First-principles data

Calculations on the (0001) surface of Mg2Pt3O8 [R-3m] (9.7 Å film) with DFT-PBEsol yield a surface energy of 0.67 J/m2.